{"formula": "Co6 Mn5 Si1", "sg": "#71", "xc": "DFT (r2SCAN)", "crystallographic density D_x [g/cm3]": 8.06, "energy relative to competing phases [meV per atom]": 49, "E_coh per atom [eV per atom]": 4.34, "N(E_F) [per eV per atom]": 0.49}